When Fe5Co2 (R-3m, #166) is calculated with DFT-r2SCAN, the volumetric mass density is 8.19 g/cm3, the decomposition energy (negative if stable) is -2 meV atom⁻¹, the cohesive energy (E_coh) is 4.83 eV/atom and the DOS at the Fermi level is 0.29 per eV per atom.

When MgZr3O (Cmcm, #63) is calculated with DFT-r2SCAN, the elongation of the equilibrium crystal shape is 1.05, the flatness of the crystal's equilibrium form is 1, the largest {hkl} Wulff area fraction is 24 %, the weighted surface energy γ̄ (Wulff shape) is 1.621 J/m^2, the formation energy at a particle size of 5 nm is -0.896 eV/atom and the sphericity (Wulff construction) is 0.95.

We ran r²SCAN+rVV10 on KLa2CuSe4 (Cmcm, #63) and found that its V/N is 28.5 Å^3/atom.

When ScZr4N5 (I4/m, #87) is calculated with DFT-r2SCAN, the computed band gap is 0.00 eV.

We ran DFT-r2SCAN on fcc ruthenium monohydride and found that its volumetric mass density is 10.84 g/cm3, its decomposition energy (negative if stable) is 145 meV atom⁻¹, its cohesive energy (E_coh) is 4.17 eV/atom and its DOS at the Fermi level is 0.54 per eV per atom.

When Cu2SnSe2S (Cmc2_1, #36) is calculated with DFT-PBEsol, the bulk elastic modulus is 69 GPa.

We ran r²SCAN, against HSE06's band edges on an As substitutional on Zr in ferroelectric orthorhombic zirconia and found that its donor CTL below the CB minimum is 3.02 eV, its acceptor ionization energy ΔE_A from the valence band edge is 2.48 eV and its ionisation energy of the defect's deepest level with respect to the closer band edge is 2.48 eV.

When Mg3Ni2Al9(011) surface (Immm, #71) (no spin) is calculated with r²SCAN+rVV10, the work function φ is 3.87 eV.

When an interstitial H atom in BiCd2AlO6 (P2_1/c, #14) is calculated with a hydrogen-like model (on r²SCAN+rVV10's band mass) (remark: a hydrogen-like estimate), the HSE06 donor level of H_i below the conduction band minimum is 0.01 eV and the deepest defect level from the nearest band edge (HSE06) is 0.01 eV.

When LaGa2 (P6/mmm, #191) (ion: Ga, by: vacancy, directions: 1) is calculated with a learned potential (on structures that it relaxed and DFT didn't), the ML-potential V_Ga hopping barrier E_mig for the easiest percolating pathway is 0.50 eV.

We ran RPA on RPBE's orbitals, for r²SCAN+rVV10's lowest face on HfNbB4 (Immm, #71) and found that its surface energy γ (RPA) is 2.66 J/m^2.

When Fe4Ni5 (I4/mmm) is calculated with DFT-r2SCAN, the volumetric mass density is 8.53 g/cm3, the decomposition energy (negative if stable) is 30 meV atom⁻¹, the cohesive energy (E_coh) is 4.74 eV/atom and the DOS at the Fermi level is 0.98 per eV per atom.

We ran DFT-r2SCAN on Bi4O4Se3(100) surface (Amm2, #38) (remark: perhaps lowered by a distortion) and found that its specific surface energy is 0.44 J/m^2.

When Y2Ir2O7 (Fd-3m) (species: O2) is calculated with DFT-r2SCAN, the reaction energy for O2 evolution is 2.99 eV per molecule and the weight fraction released as O2 in the first step is 9.5 %.

We ran DFT-r2SCAN on a neutral vacant Cu site in KCu2S3 (Cmcm, #63) and found that its net moment change per monovacancy (ΔM_vac) is 0.00 μ_B.

We ran the study of a defect (r²SCAN+rVV10, against HSE06's band edges, with one trapped carrier's self-interaction removed) on a Cu substitutional on Zn in ordered ZnTe0.8Se0.2 (P3m1, #156) and found that its defect formation energy E_f (E_F at midgap, most favorable chemical potentials) is 0.01 eV.

We ran DFT-r2SCAN on the (100) surface of IrGeAs (P21/c) and found that its O adsorption energy (r2SCAN) is 0.75 eV, its N adsorption energy (r2SCAN) is 1.14 eV and its E_ads(N) − E_ads(O) (r2SCAN) is 0.395 eV.

We ran DFT-r2SCAN on the (10-10) surface of Pt3Tl2 (P63/mmc) and found that its work function φ is 4.30 eV.

We ran G0W0 from r²SCAN (with r²SCAN's spin-orbit coupling added) on SrGa2Te4 (Cccm) and found that its computed direct QP gap (G₀W₀+SOC) is 1.57 eV and its computed minimum direct gap minus fundamental gap from G0W0 with spin-orbit coupling is 0.34 eV.

We ran the study of adsorption in the RPA (on RPBE's orbitals and structures) on the (11-20) surface of TiRhZn (P-3m1) and found that its energy of on-top CO relative to the most favourable alternative site in the random-phase approximation is 0.52 eV.

When Ni6InTe2 (I4mm, #107) is calculated with r²SCAN+rVV10, the V/N is 14.9 Å^3/atom.

When ScVO3 (Ibca, #73) (ion: H, by: interstitial, directions: 3) is calculated with a learned potential (on structures that it relaxed and DFT didn't), the 3D migration barrier of interstitial H (machine-learning potential) is 0.922 eV.

We ran r²SCAN+rVV10, against HSE06's band edges on an interstitial P atom in ordered ZnTe0.75Se0.25 (P-43m, #215) and found that its donor CTL below the CB minimum is 1.57 eV, its acceptor ionization energy ΔE_A from the valence band edge is 1.21 eV and its ionisation energy of the defect's deepest level with respect to the closer band edge is 0.87 eV.

We ran DFT-r2SCAN on CrPt2 (I4/mmm) and found that its ΔH_f is -0.41 eV/atom.

We ran DFT-r2SCAN on half-Heusler ScNiSb (F-43m, #216) and found that its volumetric mass density is 6.67 g/cm3, its decomposition energy (negative if stable) is -239 meV atom⁻¹ and its cohesive energy (E_coh) is 4.73 eV/atom.

We ran DFT-r2SCAN on L12 La3In (Pm-3m) and found that its ΔH_f is -0.39 eV/atom.

When a C substitutional on Sb in ordered In0.875Al0.125Sb (F-43m, #216) is calculated with a hydrogen-like model (on r²SCAN+rVV10's band mass) (remark: a hydrogen-like estimate), the depth of the deepest energy level introduced by carbon is 0.03 eV and the ionisation energy of the C acceptor (E_A − E_VBM) is 0.03 eV.

When Na3GdI2Br4(010) surface (P2_1/c, #14) is calculated with DFT-r2SCAN, the specific surface energy is 0.16 J/m^2.

We ran DFT-PBEsol on Zr5Al3N(10-10) surface (P6_3/mcm, #193) and found that its work function φ is 4.53 eV.

We ran DFT-r2SCAN on V6CoRh (Pm-3, #200) (remark: the magnetic order is undecided) and found that its maximum atomic magnetic moment μ_max is 0.65 μ_B, its volume magnetization μ_0M is 0.00 T, its Fermi-level spin polarization magnitude is 0.00 % and its E(lowest non-FM order) − E(FM) is -2 meV per magnetic atom.

When Zr6AlAs2 (P-62m, #189) is calculated with DFT-r2SCAN, the ΔH_f is -0.83 eV/atom.

We ran r²SCAN+rVV10 on Ba2F5 (Ibam) (remark: the magnetic order is undecided) and found that its magnetic moment is 0.14 μB per atom.